DFT results

Al3Ga2ScN6 (space group No. 156), P_N defect (site 4 of 6), 1 in 18 | HSE | substitution energy: 2.67 eV
SnIn2Pd2RhY3 (010) surface (space group No. 38), 6.6 Å film | HSE12s | density of states within about 0.2 eV of the Fermi level: 0.530 states/eV per atom